According to hybrid DFT (HSE06), interstitial F near the interface of Si4O5N2 on Si(001) (0.6 Å into the amorphous Si4O5N2 from interface 2, bonded to 1 Si at charge +1, bonded to 1 Si at charge -1) (remark: one site in one model; includes a wider rearrangement of the stack; its rebonding leaves an atom further out short of a bond; the defect moves or rebonds away from this site; this method missed its lab check) has a transition level above valence band of Si (0/-1) of 1.13 eV, a transition level below conduction band of Si (0/-1) of 0.00 eV, a transition level above valence band of amorphous Si4O5N2 (0/-1) of 3.36 eV and a transition level below conduction band of amorphous Si4O5N2 (0/-1) of 2.64 eV.
According to hybrid DFT (HSE06), a Si vacancy near the interface of SiO2 on Si(001) (model 2) (2.7 Å into the Si from interface 1) (remark: one site in one model; one charge is only metastable; includes a wider rearrangement of the stack; this method missed its lab check) has a transition level above valence band of Si (-1/-2) of 1.17 eV.
At the TASK level, a Si vacancy near the interface of Si3N4 on Si(001) (1.2 Å into the Si from interface 1, at a site bonded to 2 N + 2 Si) (remark: one site in one model; the defect moves or rebonds away from this site; includes a wider rearrangement of the stack; its rebonding leaves an atom further out short of a bond; the same calculation in HSE06 missed its lab check) shows a transition level above valence band of Si (0/-1) of 0.69 eV.
At the hybrid DFT (HSE06) level, interstitial hydrogen near the interfaces of a ZrO₂/SiO₂ bilayer dielectric on Si(001) (1.4 Å into the amorphous ZrO2 from interface 3, the second interface of SiO2 with ZrO2, bonded to 1 O at charge +1, bonded to 2 Zr at charge -1) (remark: one site in one model; one charge is only metastable; the H stays a proton, with its electrons on the stack's own atoms; this method missed its lab check) shows a transition level above valence band of Si (+1/0) of 1.36 eV, a transition level below conduction band of Si (+1/0) of -0.23 eV, a transition level above valence band of amorphous ZrO2 (+1/0) of 4.63 eV, a transition level below conduction band of amorphous ZrO2 (+1/0) of 0.43 eV, a transition level above valence band of amorphous SiO2 (+1/0) of 5.21 eV and a transition level below conduction band of amorphous SiO2 (+1/0) of 2.26 eV.